Simulation summary

the reaction SiH3CH3* → CH3* + SiH3* on Ni/Si-terminated NiSi(111) precovered with 2.6 PF3 per nm², 1.16 nm² cell by RPBE//rev-vdW-DF2 (remark: not checked against measurements) => reaction energy (each species adsorbed separately) -1.05 eV